DFT results

Bi3(TeO6)(BO3) (P63), (0001) surface plane
functional: r2SCAN
remark: may be polar
surface energy σ: 0.80 J m-2

Nb3Ir (Pm-3n), (310) surface
functional: r2SCAN
surface energy σ: 2.84 J m-2